Simulation summary

MgH2P2O6·4H2O [P-1] by r²SCAN+rVV10 => nearest neighbours (H–O) 0.97 Å, nearest neighbours (P–O) 1.50 Å, nearest neighbours (Mg–O) 2.04 Å
Sr3Np2PuN6 [C2/m] by r2SCAN => nearest neighbours (Np–N) 2.33 Å, nearest neighbours (Pu–N) 2.41 Å, nearest neighbours (Sr–N) 2.69 Å
W2NiIr [Pmm2] by r2SCAN => nearest neighbours (W–Ni) 2.66 Å, nearest neighbours (W–Ir) 2.67 Å
KTl3Pu2Se6 [C2/m] by r²SCAN+rVV10 => nearest neighbours (Pu–Se) 2.70 Å, nearest neighbours (Tl–Se) 3.08 Å, nearest neighbours (K–Se) 3.21 Å
Li2Mg2NiIrSn2 [P-4m2] by r2SCAN => nearest neighbours (Li–Sn) 2.71 Å, nearest neighbours (Ni–Sn) 2.71 Å, nearest neighbours (Li–Mg) 2.74 Å, nearest neighbours (Mg–Ir) 2.74 Å
moëloite (Pb6Sb6S17) by r2SCAN => nearest neighbours (S–S) 2.08 Å, nearest neighbours (Sb–S) 2.42 Å, nearest neighbours (Pb–S) 2.82 Å
La5AuZn4 [P4/mmm] by r2SCAN => nearest neighbours (La–Zn) 3.22 Å, nearest neighbours (La–Au) 3.26 Å
CuTi2S4 [C2/m] by r2SCAN => nearest neighbours (Cu–S) 2.42 Å, nearest neighbours (Ti–S) 2.42 Å
TlIn2AcI6 [R3] by r²SCAN+rVV10 => nearest neighbours (Ac–I) 3.25 Å, nearest neighbours (In–I) 3.43 Å, nearest neighbours (Tl–I) 3.43 Å
CoBe4Ga [F-43m] by r2SCAN => nearest neighbours (Be–Be) 2.08 Å, nearest neighbours (Co–Be) 2.46 Å, nearest neighbours (Be–Ga) 2.47 Å
Ba2In4Ga3Bi [P-4m2] by r2SCAN => nearest neighbours (In–Ga) 2.69 Å, nearest neighbours (In–Bi) 2.97 Å, nearest neighbours (Ba–In) 3.73 Å
Ce2MnCoSb2O2 [Pm] by r2SCAN => nearest neighbours (Ce–O) 2.35 Å, nearest neighbours (Co–Sb) 2.64 Å, nearest neighbours (Mn–Sb) 2.65 Å